First-principles data

Task: estimate the r2SCAN ΔSCF on r2SCAN+rVV10 geometries result for a surface Ta atom (bonded to 5 N, and to Cl of the adsorbate; 0.7 Å below the adsorbate-free surface's top heavy atom; one of 2 alike) beside intact adsorbed MoCl5 on bare cubic TaN(100), distorted (coverage 0.65 per nm²) (remark: its lab check passed, but had no case like this; the thin slab distorts; the surface is metastable, as it has a lower form; may be in another magnetic state; the slab is probably too thin, so it may be 0.4 eV off).
Answer: Ta 4f7/2 binding energy shift relative to the substrate peak 0.03 eV, Ta 4f7/2 core-level shift excluding final-state screening, relative to the same line of the substrate -0.05 eV and final-state term of ΔE<sub>B</sub>(Ta 4f7/2) relative to the substrate peak 0.08 eV